Computed values

formula & symmetry & theory & remark & κ$_L$,max/κ$_L$,min at 300 K (HSE06, BTE) & lattice thermal conductivity along the least conductive direction at 300 K (BTE, HSE06) [W m⁻¹ K⁻¹] & average lattice thermal conductivity at 300 K from the Boltzmann transport equation (HSE06) [W m⁻¹ K⁻¹] & HSE06 mean lattice thermal conductivity κ$_{lat}$ at 300 K including boundary scattering in 50 nm grains [W m⁻¹ K⁻¹] \\
\hline
Sr$_3$IrO$_6$ & P2$_1$/c & Boltzmann equation in the hybrid HSE06 & without scattering by spins & 1.21 & 1.76 & 1.95 & 1.4 \\